With PET-MAD-S 1.6 (machine-learned potential), we obtain for In2AlSb3 (P3m1) (-2% uniaxial strain along [11-20]) an energy relative to the unstrained cell of 2.480 meV/atom and a uniaxial stress, positive in tension of -1.196 GPa.
With SevenNet-0 (machine-learned potential), we obtain for ordered Sn₀.₅Ge₀.₅Si₂N₄ (Pm, No. 6) (+1.5% [001] uniaxial strain) an energy relative to the unstrained cell of 1.584 meV/atom and a uniaxial stress, positive in tension of 2.956 GPa.
With GGA-PBEsol, we obtain for RhTe₂ (Pnnm, No. 58) (ε = +1% along [010], all other strain components zero) an energy relative to the unstrained cell of 1.169 meV/atom and a uniaxial stress, positive in tension of 1.740 GPa.
Calculations on RuTiSr₂O₆ (I4/m, No. 87) (-3.6% biaxial strain in (100), no Poisson relaxation) with MACE-MPA-0 (machine-learned potential) yield an energy relative to the unstrained cell of 38.54 meV/atom and a mean in-plane stress, positive in tension of -14.83 GPa.
Calculations on AlZnScO₄ (R3m, No. 160) (biaxially strained by -1% in the (0001) plane) with MACE-MPA-0 (machine-learned potential) yield an energy relative to the unstrained cell of 2.099 meV/atom and a mean in-plane stress, positive in tension of -3.065 GPa.
Calculations on Zn2SeTe (R3m) (+1.5% biaxial strain in the (0001) plane) with r²SCAN yield an energy relative to the unstrained cell of 3.367 meV/atom and a mean in-plane stress, positive in tension of 1.655 GPa.
Calculations on Ni₂PtFe (R3̄m, No. 166) (+0.5% [0001] uniaxial strain) with SevenNet-l3i5 (machine-learned potential) yield an energy relative to the unstrained cell of 0.270 meV/atom and a uniaxial stress, positive in tension of 1.365 GPa.
Calculations on Rb2Sn2O5 (P4/mmm) (-2.4% uniaxial strain along [100]) with SevenNet-0 (machine-learned potential) yield an energy relative to the unstrained cell of 1.834 meV/atom and a uniaxial stress, positive in tension of -1.446 GPa.
With PET-OMAD-S+D3(BJ) (machine-learned potential), we obtain for ordered Ga₀.₄Al₀.₆P₀.₄As₀.₆ (Imm2, No. 44) (biaxially strained by -1% in the (100) plane) an energy relative to the unstrained cell of 2.008 meV/atom and a mean in-plane stress, positive in tension of -1.528 GPa.
Calculations on In4As3Sb (Cm) (+2% biaxial strain in the (001) plane, other dimensions held) with GGA-PBEsol yield an energy relative to the unstrained cell of 8.217 meV/atom and a mean in-plane stress, positive in tension of 2.126 GPa.
With r²SCAN, we obtain for ordered Si₀.₅Ge₀.₅ (Ama2, No. 40) (-0.8% [100] uniaxial strain) an energy relative to the unstrained cell of 0.746 meV/atom and a uniaxial stress, positive in tension of -1.295 GPa.
With PET-OMAD-S (machine-learned potential), we obtain for CsCl-type AlRu (ε = +2% along [111], all other strain components zero) an energy relative to the unstrained cell of 5.758 meV/atom and a uniaxial stress, positive in tension of 6.766 GPa.
Calculations on a two-dimensional (2D) nanosheet of Bi₂S₃ (uniaxial ε = +6% along the shortest lattice translation) with GGA-PBE yield an energy relative to the unstrained cell of 19.86 meV/atom and a uniaxial stress, positive in tension of 3.685 N/m.
Calculations on NbTaC (P3m1, No. 156) (biaxially strained by +4.5% in the (101̄0) plane) with GGA-PBEsol yield an energy relative to the unstrained cell of 70.67 meV/atom and a mean in-plane stress, positive in tension of 17.54 GPa.
Calculations on monoclinic Ni₃Se₄ (biaxially strained by +4.5% in the (010) plane) with SevenNet-0 (machine-learned potential) yield an energy relative to the unstrained cell of 12.46 meV/atom and a mean in-plane stress, positive in tension of 2.444 GPa.
Calculations on ZrHf₄C₂N₃ (Imm2, No. 44) (biaxially strained by +1.5% in the (001) plane) with PET-OMat-S (machine-learned potential) yield an energy relative to the unstrained cell of 8.242 meV/atom and a mean in-plane stress, positive in tension of 7.140 GPa.